First-principles data

- conversion of surface-bound Zn(C2H5) and MoO2Br2 into surface-bound Zn(C2H5)Br and MoO2Br on Mo(110): rev-vdW-DF2 (remark: this method missed its lab check; only an estimate, as no saddle converged; a reactant or product has no intact minimum) activation barrier with respect to the separately adsorbed reactants 1.22 eV
- step in which adsorbed CCH2CH2C and adsorbed O react to give adsorbed CCH2CHC and adsorbed OH on Ir(211): r2SCAN+rVV10//rev-vdW-DF2 (remark: the same calculation in rev-vdW-DF2 missed its lab check) activation barrier with respect to the separately adsorbed reactants 1.39 eV
- the reaction CH2CHC* + O* → CHCHC* + OH* on Co(0001): rev-vdW-DF2 (remark: this method missed its lab check) activation barrier with respect to the separately adsorbed reactants 1.20 eV
- reaction Zr(N(CH3)2)4* + H* → Zr(N(CH3)2)3* + HN(CH3)2* on Si-terminated ZrSi2(021) (axes c < a < b): r2SCAN+rVV10//rev-vdW-DF2 (remark: the same calculation in rev-vdW-DF2 missed its lab check; the saddle is only one stage's, and another may be higher; a much lower path may exist; DFT didn't follow the whole path) activation barrier with respect to the separately adsorbed reactants 1.58 eV
- step in which adsorbed H2O2 and adsorbed Cl react to give adsorbed OOH and adsorbed HCl on Rh(111): r2SCAN+rVV10//rev-vdW-DF2 (remark: the same calculation in rev-vdW-DF2 missed its lab check; only an estimate, as no saddle converged; the slab's lower magnetic state isn't used; the top lies below the separated reactants or products) activation barrier with respect to the separately adsorbed reactants 1.29 eV
- reaction Ru(chd)(CO)3* + O* → Ru(CO)3* + cyclo[CH(O)CH2CH2CHCHCH]* on Ru(0001) precovered with 5.0 O per nm², 1.59 nm² cell, chd: 1,3-cyclohexadiene: r2SCAN+rVV10//rev-vdW-DF2 (remark: the same calculation in rev-vdW-DF2 missed its lab check on clean surfaces' barriers; the layer rearranges into a higher form than its reference, and a lower one may exist; only an estimate, as no saddle converged) activation barrier with respect to the separately adsorbed reactants 3.00 eV
- the reaction hfac* + H2O* → Hhfac* + OH* on Cu(111), Hhfac: hexafluoroacetylacetone (enol), hfac: hexafluoroacetylacetonate: optB88-vdW//rev-vdW-DF2 (remark: the same calculation in rev-vdW-DF2 missed its lab check; a lower minimum lies just before the saddle) activation barrier with respect to the separately adsorbed reactants 0.45 eV
- reaction Ni(tmeda)Cl* + AlH(CH3)2Cl* → Ni(tmeda)(CH3)Cl* + AlH(CH3)Cl* on Al/Ni-terminated NiAl(110), tmeda: tetramethylethylenediamine: r2SCAN+rVV10//rev-vdW-DF2 (remark: the same calculation in rev-vdW-DF2 missed its lab check; only an estimate, as no saddle converged; further bonds break past the saddle) activation barrier with respect to the separately adsorbed reactants 1.19 eV
- elementary step IrCl(CO)3* + H* → Ir(CO)3* + HCl* on Al/Ir-terminated IrAl(110): rev-vdW-DF2 (remark: this method missed its lab check; an earlier saddle may be higher) activation barrier with respect to the separately adsorbed reactants 0.95 eV
- step H2O* + Cl* → HCl* + OH* on the Al-terminated (001) facet of the θ phase of CuAl2: RPBE//rev-vdW-DF2 (remark: a lower minimum lies just before the saddle) activation barrier with respect to the separately adsorbed reactants 0.77 eV
- the reaction Ti(CH3)Cl3* + SiH3* → Ti(CH3)Cl2* + SiH3Cl* on Si-terminated C49-TiSi2(021) (axes a < c < b): RPBE//rev-vdW-DF2 (remark: the barrier may be too low, as DFT didn't follow the whole path; DFT didn't follow the whole path) activation barrier with respect to the separately adsorbed reactants 1.84 eV
- reaction SiCl* + H* → HCl* + Si* on Si-terminated hexagonal MoSi2(10-11): optB88-vdW//rev-vdW-DF2 (remark: the same calculation in rev-vdW-DF2 missed its lab check) activation barrier with respect to the separately adsorbed reactants 1.79 eV